DFT results

We ran DFT-r2SCAN on HfTiO4 (hafnium titanate) (P-42_1m) (+1% biaxial strain in the (001) plane) (remark: doubtful) and found that its electron band mass is 3.31 m_0.
When MoAgCl6 (R-3) (+2% uniaxial strain along [1-100], other dimensions held) is calculated with DFT-r2SCAN, the computed energy band gap is 0.0 eV.
When Li2MnCl4 (I-42m) (+2.4% biaxial strain in the (001) plane) is calculated with DD-r²SCANH, the computed energy band gap is 7.9 eV.
We ran DFT-HSE06 on AgSc2AlO5 (P3m1) and found that its onset of the high-absorption region (α ≥ 10/μm) is 2.683 eV, its 589 nm reflectivity is 15.23 %, its RI at 589 nm is 2.279, its extinction coefficient κ (λ = 589 nm) is 0.053, its RI at 193 nm is 2.551 and its extinction coefficient κ (λ = 193 nm) is 0.457.
We ran DFT-r2SCAN on Zn5Sc3 (Cmmm) and found that its bulk modulus B is 82 GPa.
Experiment gives GaBr2 (phase not stated) at ambient pressure a density of 3.471 g/cm³. When GaBr2 (gallium dibromide) (C2/m) (at 1.5 GPa) is calculated with r²SCAN+rVV10, the a-axis length is 9.528 Å, the cell length b is 7.103 Å, the cell length c is 5.257 Å, the density ρ is 4.391 g cm⁻³, the mean nearest-neighbor separation is 2.359 Å and the shortest center-to-vertex distance in the Br coordination polyhedron is 2.308 Å.
We ran PBE0 on Mn3FeGe2F12 (C2) and found that its computed energy band gap is 4.7 eV.
We ran HSE06+D3(BJ) on Zr2TiVS8 (P-3m1) (at 4 GPa) and found that its maximum site-projected spin moment is 1.234 Bohr magnetons.